β-Si₃N₄(0001) surface terminated with 6.0 NH₂ and 6.0 NH per nm², band of the N-H stretch of weakly hydrogen-bonded NH bonded to two Si (2 modes per cell) at the reacting site before the step N-H* + SiCl4 → N-SiCl3* + HCl, 1.5 nm² surface cell by rev-vdW-DF2 (remark: not checked against measurements) → IIR per cell (E ⊥ surface) 25 km/mol
CF₂ adsorbate on OCH₃-modified α-cristobalite SiO₂(101) (OCH₃: 4.9 nm⁻²), not dissociated, surface concentration 0.61E14 cm-2 by rev-vdW-DF2//r²SCAN+rVV10 (remark: not checked against measurements; distant slab atoms move, so it may depend on the cell's size; at best metastable, as a reacted form is lower in r2SCAN+rVV10) → energy of adsorption, negative when adsorption is favorable -0.16 eV
TaB₂ [P6/mmm, hexagonal], one F atom captured by the Ta monovacancy, F with 1 B neighbours, host B displaced off lattice sites, vacancy formation included, F from F₂ gas, removed Ta referenced to the pure element by DFT-r2SCAN (remark: not checked against measurements; the real crystal is probably full of vacancies, unlike this ideal one) → solution energy E_sol excluding zero-point energy -0.29 eV, ZPE-corrected solution energy -0.22 eV
the reaction CHCCHC* → CCHCC* + H* on Al/Ru-terminated RuAl(110) by harmonic transition-state theory on rev-vdW-DF2 (remark: this method missed its lab check on barriers) → log₁₀ of the forward rate constant kf (s⁻¹) at 200 °C 6.6, log₁₀ of the forward rate constant kf (s⁻¹) at 300 °C 7.8, log₁₀ of the forward rate constant kf (s⁻¹) at 400 °C 8.6, log10 of the backward rate constant in site⁻¹ s⁻¹ at 300 °C and unit coverages 6.8
amorphous 3:1:1 indium-gallium-zinc oxide, Zn atom (bonded to 4 O; 2.42 Å from the defect) at an O vacancy with one H 2.7 Å away (charge -1; as H on metal; the missing O was bonded to 2 In and 1 Ga; the metals nearest to the vacant site are In at 1.5 Å, Ga at 1.7 Å, In at 2.9 Å, Zn at 3.2 Å and In at 3.3 Å) by DFT-r2SCAN (remark: not checked against measurements; a learned potential made the glass; metals trap two of the electrons, and in HSE06 such forms are almost never as stable as charge +1; includes a lasting rearrangement of the glass; without the cell's charged background, about 0.2 eV higher per unit of positive charge; with the core hole its sign may differ) → Zn 1s binding energy shift without final-state effects, relative to the Zn average in the defect-free film -0.28 eV, Zn 1s BE shift (initial state only, same atom, defective minus pristine) 0.20 eV
a 4-atom Re cluster on bare β-Mo2N(001), lowest form found, unreacted with the surface by r²SCAN+rVV10 (remark: this method missed its lab check; rests on an intact structure that is metastable against reacting with the surface; the slab's magnetism may be an artefact; a cluster changed between flat and heaped in this method) → island binding energy per atom with respect to well-separated adatoms (> 0 if bound) 0.90 eV, E_(N−1) + E1 − EN (adsorbed clusters and isolated adatom) 1.62 eV, ΔE per atom relative to bulk metal 1.94 eV, cluster binding energy per atom with respect to atoms in vacuum (> 0 if bound) 6.02 eV, E_2 + E_2 − EN (adsorbed clusters, N the total number of atoms) 2.30 eV
ordered Hf₀.₅Zr₀.₅O₂ [Pc, monoclinic], carbon–tungsten defect pair (C_O–W_Hf), polar orthorhombic phase, Hf and Zr in alternate (001) planes, charge -1, spin 1/2, on the O site with 1 Hf and 2 Zr at a mean 2.11 Å, about C1 symmetry, nucleus: Zr with 6 O at 2.05 to 2.25 Å and 1 C at 2.22 Å, 3.17 Å from the atom with the most spin by DFT-HSE06 (remark: hardly checked against measurements for such a metal; the isotropic part is numerically unsure by about 3 MHz; the isotropic part lacks core polarization) → ⁹¹Zr hyperfine interaction tensor eigenvalue closest to zero 7.32 MHz, A(⁹¹Zr) principal value (middle in magnitude) 8.87 MHz, A(⁹¹Zr) principal value (largest in magnitude) 11.5 MHz
SiH₃CH₃(ads) → SiH₂CH₃(ads) + H(ads) on WSi₂(112) (tetragonal, Si termination, Br precoverage 6.4 nm⁻²), supercell area of 1.24 nm² by optB88-vdW//rev-vdW-DF2 (remark: the same calculation in rev-vdW-DF2 missed its lab check on clean surfaces' barriers; the layer has a lower arrangement that the search missed; the surface itself rearranges) → apparent activation energy relative to the gas-phase reactant 0.67 eV
Bi on Ti's site in amorphous Ti47N33O20, mean over sites by RPBE on r²SCAN geometries (remark: not checked against measurements; a learned potential made the glass; only 1 site gave a value; sites were chosen for an easy hop of the host's atom) → vacancy-mechanism activation energy referenced to Ti self-diffusion, ΔEm − Eb with Eb positive for attraction -0.56 eV
InGaZnO₄ (amorphous, quench rate = 3 K/ps), metal with a share of the trapped electrons at an O vacancy (charge 0) by HSE06 on r²SCAN geometries (remark: such values missed their lab check, which had only other elements; a learned potential made the glass; some sites may ionize in a larger cell; some sites include a lasting rearrangement of the glass) → absolute value of C_Q(¹¹⁵In), averaged over 22 In-occupied sites 278 MHz, ¹¹⁵In quadrupole coupling e²qQ/h (C_Q), smallest magnitude among 22 sites occupied by In 77 MHz, max. absolute ¹¹⁵In QCC (C_Q, 22 In sites) 499 MHz, 1σ scatter of absolute ¹¹⁵In C_Q values over 22 sites occupied by In 112 MHz, site-averaged magnitude of C_Q for ¹¹⁵In coordinated to 3 O (4 sites) 376 MHz, site-averaged magnitude of C_Q for ¹¹⁵In coordinated to 4 O (9 sites) 283 MHz
the reaction HCOO* → HCO* + O* on Rh(100) by optB88-vdW//rev-vdW-DF2 (remark: not checked against measurements) → surface reaction energy ΔE, each adsorbate in its own cell 0.06 eV
wurtzite ZnO [P63mc], Na on Zn's site, charge -1, C3v symmetry, atom: the defect's Na, with 4 O as neighbours by DFT-r2SCAN → Einstein wavenumber ν̃_E in the stiffest direction with the remaining atoms held fixed 291 cm⁻¹, middle principal Einstein frequency of the atom with the rest of the lattice held fixed 290 cm⁻¹, ν̃_E (softest axis, all other atoms fixed) 275 cm⁻¹
gallium zinc oxide (amorphous, 2 Ga per 1 Zn), O atom (bonded to 3 Ga; 3.12 Å from the defect) at an O vacancy with one H 2.8 Å away (charge -1; as H on metal; the missing O was bonded to 2 Ga and 1 Zn; the metals nearest to the vacant site are Ga at 1.5 Å, Ga at 1.5 Å, Zn at 2.6 Å, Ga at 3.5 Å and Zn at 3.5 Å) by DFT-r2SCAN (remark: not checked against measurements; a learned potential made the glass; metals trap two of the electrons; without the cell's charged background, about 0.2 eV higher per unit of positive charge; with the core hole its sign may differ) → O 1s binding energy shift without final-state effects, relative to the O average in the defect-free film -0.07 eV, O 1s BE shift (initial state only, same atom, defective minus pristine) -0.14 eV
amorphous In-Ga-Zn oxide (In:Ga:Zn = 2:1:1), Ga atom (bonded to 4 O; 3.25 Å from the defect) at an O vacancy with one H 3.1 Å away (charge -1; as H on metal; the missing O was bonded to 1 Ga and 2 Zn; the metals nearest to the vacant site are Zn at 1.6 Å, Ga at 1.6 Å, Zn at 2.2 Å, Zn at 2.6 Å and In at 3.3 Å) by HSE06 on r²SCAN geometries (remark: such values missed their lab check; a learned potential made the glass; the structure isn't a minimum in HSE06; it may ionize in a larger cell; metals trap two of the electrons, and in HSE06 such forms are almost never as stable as charge +1; the sign means little, as η is near 1) → ⁷¹Ga NMR quadrupolar coupling parameter C_Q 10.3 MHz
gaseous NbPhCl4⁺, doublet, cation of: tetrachloro(phenyl)niobium by ωB97X-D3(BJ) → maximum Cl-Nb-Cl angle 148 °
the aqueous equilibrium [Ce(C3H3O4)(OH)(H2O)6]²⁺ + C3H2O4²⁻ ⇌ [Ce(C3H2O4)2(H2O)4] + 3 H2O, ligand, in any protonation state: malonate by PBE0-D3(BJ)/SMD//B3LYP-D4 with 12 explicit outer waters (remark: the same calculation in ωB97M-V/SMD missed its lab check; the method's mean absolute error on like measurements is 3.3 log units) → log₁₀ K_bind (25 °C) 12.5